Calculated properties

r²SCAN predicts that an O atom (neighbours Ga at 1.90 Å (which has 4 O), Ga at 1.95 Å (4 O), Zn at 2.09 Å (4 O), In at 2.27 Å (2 O); 2.98 Å from the defect) at an O vacancy holding one H (charge -1; as H on metal; the missing O was bonded to 2 In and 2 Zn; nearest metals Zn at 1.7 Å, Zn at 1.9 Å, In at 2.7 Å, In at 2.7 Å and Ga at 3.2 Å) in a-InGaZnO4 model prepared by cooling at 270 K/ps (remark: not checked against measurements; a learned potential made the glass; metals trap two of the electrons, and in HSE06 such forms are almost never as stable as charge +1; includes a lasting rearrangement of the glass; without the cell's charged background, about 0.2 eV higher per unit of positive charge; with the core hole its sign may differ) has an initial-state ΔBE(O 1s) vs. the O mean in the defect-free film of 0.70 eV and an initial-state O 1s core-level binding energy shift relative to the same atom in the defect-free structure of 0.77 eV.
harmonic transition-state theory on optB88-vdW//rev-vdW-DF2 predicts that the decomposition of surface-bound SiH4 to surface-bound SiH3 and hydrogen adatom on Ru(10-15) (remark: the same calculation in rev-vdW-DF2 missed its lab check on barriers; it probably has a faster way to split; no saddle, as the path falls straight to the products; a reactant or product has no intact minimum) has a log10(k_rev/s⁻¹) at 300 °C, per site at unit coverages of 10.2.